DFT results

With DFT (PBEsol), we obtain for a Mo atom occupying a Mn lattice site in manganese aluminum boride MAB phase (25% Mo doping) a cell length a of 2.912 Å, a b of 11.11 Å, a unit-cell edge length c of 2.933 Å, an average bond length at the dopant site (6 nearest neighbors) of 2.224 Å and a relative change in mean atomic volume of 7.380 %.